DFT results

amorphous InGaZnO<sub>4</sub> quenched at 270 K/ps, O atom (bonded to 2 In and 1 Ga; 3.09 Å from the defect) at an O vacancy holding two H (charge +2; as one H on metal and a hydroxyl; the missing O was bonded to 2 In, 1 Ga and 1 Zn; nearest metals Ga at 1.7 Å, Zn at 2.2 Å, In at 2.3 Å, In at 2.3 Å and In at 3.7 Å)
functional: r²SCAN
remark: not checked against measurements; a learned potential made the glass; without the cell's charged background, about 0.2 eV higher per unit of positive charge; with the core hole its sign may differ
O 1s BE shift (initial state only) vs. mean O BE of the defect-free film: -0.04 eV
initial-state O 1s core-level binding energy shift relative to the same atom in the defect-free structure: 0.23 eV